{"compound": "CdBi₂GeO₆", "space_group": "Pc", "method": "r²SCANh", "theoretical band gap [eV]": 3.0}
{"compound": "BaMg2Bi2", "space_group": "I4/mmm", "method": "HSE06", "theoretical band gap [eV]": 0.6}